Simulation summary

According to HSE06-D3(BJ)//r2SCAN+rVV10 with a CCSD(T) cluster correction, the etch step (*N)SiF3 + HF(g) → *NH + SiF4(g) (HF breaking the last Si-N back bond, with a neighbouring group of the surface as the proton's relay; once the site has reacted with 2 HF) on β-Si3N4(0001) slab capped with 6.0 OH/nm² and 6.0 NH/nm² (1.50 nm² cell) (remark: not checked against measurements; the surface is metastable, as it has a lower form) has a reactant adsorption energy (negative if bound) of -0.52 eV, a net energy change from isolated reactants to isolated products of -0.54 eV and an energy of the adsorbed products relative to the separated reactants of -0.91 eV.
According to RPBE//r2SCAN+rVV10, the reaction N2H4 → NHNH2* + H* (dissociative adsorption) on clean (111) surface of Cu (0.88 nm² cell) (remark: not checked against measurements) has an adsorption energy before reaction (negative if bound) of 0.04 eV and a ΔE_rxn from the separated reactants to the product of 0.37 eV.
According to r2SCAN+rVV10, the reaction In(CH3)3(g) → In(CH3)2* + CH3* (dissociative adsorption; In(CH3)2 goes to the As atom and CH3 to the Ga atom) at two top atoms that face each other across a trough (bare Ga and bare As) on clean (110) surface of GaAs (1.35 nm² cell) (remark: not checked against measurements) has an adsorption energy before reaction (negative if bound) of -1.16 eV and a ΔE_rxn from the separated reactants to the product of -1.51 eV.
At the HSE06-D3(BJ)//r2SCAN+rVV10 with a ωB97M-V cluster correction level, the etch step (*O)3SiBr + HF(g) → (*O)3SiF + HBr(g) (HF replacing Br) on α-cristobalite SiO2(101) at a single-silanol coverage of 4.9 groups/nm² (1.63 nm² cell) (remark: not checked against measurements) shows a reactant adsorption energy (negative if bound) of -0.58 eV.
According to r2SCAN+rVV10, the reaction O-Ti(OEt)3* + H2O → O-Ti(OH)(OEt)2* + EtOH (co-reactant's ligand exchange; following O-H* + Ti(OEt)4 → O-Ti(OEt)3* + EtOH; the grafted Ti is bonded to one O and one OH of the surface) on anatase TiO2(001) with a terminal hydroxyl coverage of 4.7 OH/nm² (1.28 nm² cell) (remark: not checked against measurements) has an adsorption energy before reaction (negative if bound) of -0.66 eV, an E(separated products) − E(separated reactants) of 0.26 eV, a reaction energy ΔE, separated reactants → adsorbed products (before desorption) of -0.55 eV and a desorption energy of the gaseous product of 0.81 eV.
According to ωB97M-V//r2SCAN+rVV10, the reaction Ge-H* + SiH3(NiPr2) → Ge-NiPr2* + SiH4 (ligand's swap with surface hydrogen) on Ge(100)-(2×1), with one H on each dimer atom (1.28 nm² cell) (remark: not checked against measurements) has an adsorption energy before reaction (negative if bound) of -0.59 eV, an E(separated products) − E(separated reactants) of 0.47 eV, a reaction energy ΔE, separated reactants → separated products, at the most favorable site found of 0.07 eV, a reaction energy ΔE, separated reactants → adsorbed products (before desorption) of 0.13 eV and a desorption energy of the gaseous product of 0.34 eV.
According to r2SCAN+rVV10, the reaction O-H* + Ga(NMe2)3 → O-Ga(NMe2)2* + HNMe2 (first ligand exchange) on monoclinic HfO2(-111) with hydroxyl coverages of 2.3 OH/nm² (terminal) and 2.3 OH/nm² (bridging) (1.31 nm² cell) (remark: not checked against measurements; the reference surface relaxed to a lower form; the surface rearranged as it relaxed) has an adsorption energy before reaction (negative if bound) of -3.21 eV, an E(separated products) − E(separated reactants) of -2.91 eV, a reaction energy ΔE, separated reactants → adsorbed products (before desorption) of -3.74 eV and a desorption energy of the gaseous product of 0.83 eV.
At the HSE06-D3(BJ)//r2SCAN+rVV10 level, the reaction O-H* + Cu(hfac)(vtms) → O-Cu(vtms)* + Hhfac (first ligand exchange; vtms = vinyltrimethylsilane) on hydroxylated Al2O3(0001) of the α phase, with 15.3 bridging OH groups per nm² (1.37 nm² cell) (remark: not checked against measurements) shows a reactant adsorption energy (negative if bound) of -1.61 eV, a net energy change from isolated reactants to isolated products of 0.53 eV, a ΔE_rxn (separated reactants → separated products, best site found) of 0.21 eV, a ΔE (separated reactants → adsorbed products, before desorption) of -0.20 eV and a desorption energy of the gas-phase product of 0.73 eV.
According to HSE06-D3(BJ)//r2SCAN+rVV10, the reaction GeH3C4H9(g) → GeH2C4H9* + H* (dissociative adsorption) at facing atoms of two dimer rows (bare Si and bare Si) on clean Si(001)-2×1 (2.36 nm² cell) (remark: not checked against measurements) has an adsorption energy before reaction (negative if bound) of -1.02 eV and a ΔE_rxn from the separated reactants to the product of -2.31 eV.